DFT results

crystal  symmetry  case  functional  ionization potential [eV]
Ca4SiO6  R-3c  (10-10) surface plane  DFT-r2SCAN  5.1
Al4GeO8  C2/m  (20-1) surface plane  DFT-r2SCAN  8.4
TiSnO4  Cmmm  (010) surface plane  DFT-r2SCAN  7.5
LiLaW2O8  P-1  (100) surface  DFT-r2SCAN  7.2
PbYCuS3  Pnma  (001) surface  r2SCAN+rVV10  4.3
NaH3Se2O6  P21/c  (100) surface  r2SCAN+rVV10  7.1
Ba3Ti2O7  I4/mmm  (001) surface plane  DFT-r2SCAN  3.4
Ca2In2O5  Pnma  (001) surface plane  DFT-r2SCAN  5.6
hafnium carbodiimide  Pbcn  (010) surface plane  r2SCAN+rVV10  6.8
NbBr2Cl2  Immm  (011) surface plane  r2SCAN+rVV10  6.6
ordered HgGeAs0.5P1.5  C2  (201) surface plane  DFT-r2SCAN  5.1
Mg3SeS2  P-3m1  (01-12) surface  r2SCAN+rVV10  5.2